Task: estimate the DFT-r2SCAN result for Sn2Ge5Se2Te5 (space group Cm).
Answer: unit-cell parameter a 7.798 Å, b-axis lattice constant 4.197 Å and c 24.38 Å

Q: What does DFT-r2SCAN give for lithium at the manganese position in TiVWMn (space group F-43m) (site fraction 1/8)?
A: The unit-cell parameter a is 6.046 Å, the average distance from the dopant site to its 8 nearest neighbors is 2.650 Å and the change in average atomic volume is 0.544 %.

Task: estimate the DFT-HSE06 result for CsF2 (space group I4/mmm).
Answer: unit-cell parameter a 4.203 Å and c 17.43 Å

Q: What does r2SCAN+rVV10 give for Zr2Pt2S3Se5 (space group Pm)?
A: The unit-cell parameter a is 6.387 Å, the b-axis lattice constant is 3.689 Å, the c is 11.44 Å, the density is 6.555 g cm⁻³, the nearest-neighbor distance averaged over all atoms is 2.533 Å and the ∠(a, c) of the conventional cell is 90.03 °.